Calculated properties

Within DLPNO-CCSD(T)/CBS//B3LYP-D4 plus ωB97M-V/SMD solvation with no outer waters, the aqueous-phase complex formation equilibrium [Ga(H2O)6]³⁺ + CHO2⁻ ⇄ [Ga(CHO2)(H2O)5]²⁺ + H2O (ligand, in any protonation state: formate) (remark: the same calculation in ωB97M-V/SMD missed its lab check; the method's mean absolute error on like measurements is 9.5 log units) is found to have a log10 of the stability constant at 25 °C of 13.8. Al/Co-terminated CoAl(110) with adsorbed CH3CH(CH3)NC(CH3)N was studied in rev-vdW-DF2 (remark: this method missed its lab check), where its ΔEf (vs. CH4(g), NH3(g), H2(g)) equals 3.15 eV. Within r2SCAN, an O atom (bonded to 2 In and 2 Zn; 3.87 Å from the defect) at an O vacancy holding one H (charge -1; as H on metal; the missing O was bonded to 1 In, 1 Ga and 1 Zn; nearest metals In at 1.9 Å, Ga at 2.1 Å, Zn at 2.1 Å, Ga at 2.8 Å and Ga at 3.2 Å) in amorphous InGaZnO4 (remark: such values missed their lab check; a learned potential made the glass; it may ionize in a larger cell; metals trap two of the electrons, and in HSE06 such forms are almost never as stable as charge +1) is found to have a ¹⁷O quadrupolar coupling constant C_Q of -1.86 MHz and an EFG asymmetry parameter η of 0.58. Within r²SCAN+rVV10, m-ZrO2 (space group P21/c) with substitutional Sc at 6.25% of cation sites and F at 3.12% of anion sites (σ = 0, single SQS configuration, Zr30Sc2O62F2) is found to have an effective coordination number of fluorine of 2.9 and an average bond distance of F to its bonded neighbors of 2.191 angstrom.